Computed values

formula; symmetry; system; measured; functional; result
monoclinic ZnAs2; -; temperature: 300; -; r2SCAN; "lattice thermal conductivity in its best direction at 300 K by the Boltzmann equation in r2SCAN 12.39 W/(m K); mean lattice thermal conductivity with one isotope of each element at 300 K by the Boltzmann equation in r2SCAN 10.51 W/(m K); share of the heat-carrying phonons' scattering that is by four-phonon collisions at 300 K by the Boltzmann equation in r2SCAN 7.3 %; free path beyond which half of the heat is carried at 300 K by the Boltzmann equation in r2SCAN 198.3 nm; lattice thermal conductivity along a at 300 K by the Boltzmann equation in r2SCAN 9.68 W/(m K); lattice thermal conductivity along b at 300 K by the Boltzmann equation in r2SCAN 9.20 W/(m K)"
barium thorium oxide BaThO3; R3c, #161; -; BaThO3 (perovskite type): density = 7.68 g/cm³ (X-ray cell volume); HSE06; "calculated least direct gap 5.30 eV; density 7.58 g/cm³; energy above competing phases 19 meV/atom"
HfAl4C4; P-3m1; -; -; r2SCAN; energy of formation -0.41 eV per atom
Ba2HfTe2Se2; Pbam; (001) surface; -; r2SCAN+rVV10; surface energy 0.54 J/m²
AsP; R3m, #160; -; -; optB86b-vdW; "density 4.57 g/cm³; energy above competing phases 46 meV/atom; states at Fermi level 0.07 per eV per atom"
lithium tantalum nitride LiTa2N3; P63/mcm, #193; -; -; r2SCAN; "density 11.29 g/cm³; energy above competing phases -2 meV/atom; cohesive energy 6.66 eV/atom; states at Fermi level 0.17 per eV per atom"
CuHg2CdGaTe5; C2221, #20; (051) face; -; r2SCAN+rVV10; surface energy 0.37 J/m²
tantalum boride Ta3B4; Immm, #71; (010) face; -; r2SCAN; work function 4.14 eV